DFT-r2SCAN run on Ni2MgSi2(100) slab (I4/mmm), film thickness 9.5 Å finished: surface energy σ = 1.5 J/m^2